Calculated properties

## Cd5S3Te2 (space group I-4m2, #119)
DFT (LDA) results
electron effective mass: 0.06 mₑ

## CaSc2ZrO6 (space group R3, #146)
SG4 results
electron effective mass: 2.63 mₑ

## BaCaW2O8 (space group I-4m2, #119)
r2SCAN+rVV10 results
electron effective mass: 1.07 mₑ

## YCuSnS3 (space group Ama2, #40)
DFT-PBEsol results
electron effective mass: 0.82 mₑ